Simulation summary

r2SCAN, from the Fermi surface run on orthorhombic Ge3 La3 Ru2 (Cmcm, No. 63) finished: mean plasma energy ħω_p = 1.89 eV